{"compound": "Ti2TaRh3", "space_group": "P4/mmm, tetragonal", "method": "r2SCAN", "electron occupation of the 3d subshell per titanium atom": 2.7, "Ti 3d-band center vs. E_F (occupied states) [eV]": -2.73, "electron occupation of the 5d subshell per tantalum atom": 3.9, "Ta 5d-band center vs. E_F (occupied states) [eV]": -2.67, "electron occupation of the 4d subshell per rhodium atom": 8.3, "Rh 4d-band center vs. E_F (occupied states) [eV]": -3.47}
{"compound": "Pd2CuZn", "space_group": "P4/mmm, tetragonal", "method": "r2SCAN", "ΔH_f [eV per atom]": -0.41}
{"compound": "NiCoSe4", "space_group": "P2/m", "method": "r2SCAN+rVV10", "width of the photon-energy range with hyperbolic dispersion [eV]": 0.00, "average imaginary part of the interband relative permittivity (800–2500 nm)": 28}
{"compound": "K2NbOF5", "space_group": "I4", "method": "r2SCAN", "electron occupation of the 3p subshell per potassium atom": 6.0, "barycentre of the filled part of the K 3p band referenced to the valence band edge E_v [eV]": -10.04, "electron occupation of the 4d subshell per niobium atom": 2.4, "barycentre of the filled part of the Nb 4d band referenced to the valence band edge E_v [eV]": -3.02, "electron occupation of the 2p subshell per oxygen atom": 4.8, "barycentre of the filled part of the O 2p band referenced to the valence band edge E_v [eV]": -0.35}
{"compound": "HfZrCO", "space_group": "R3m, rhombohedral", "method": "r2SCAN", "worst-axis ρ_0λ [×10⁻¹⁶ Ω m²]": 32.0}
{"compound": "Sr2AgSn6", "space_group": "Amm2, orthorhombic", "method": "r2SCAN", "width of the photon-energy range with hyperbolic dispersion [eV]": 0.13, "average imaginary part of the interband relative permittivity (800–2500 nm)": 34}
{"compound": "Pd9Ga2Bi", "space_group": "P4/mmm, tetragonal", "method": "r2SCAN", "worst-axis ρ_0λ [×10⁻¹⁶ Ω m²]": 17.5}
{"compound": "Li3USn2S6", "space_group": "C2/m, monoclinic", "method": "HSE06", "calculated band-gap energy [eV]": 1.46}